- GaAl3SbPAs2 (Imm2), Imm2 order with 100% unlike pairs: AM05 (remark: doubtful: it includes the strain energy of another functional's geometry) energy relative to the Amm2 ordering 9.324 meV per atom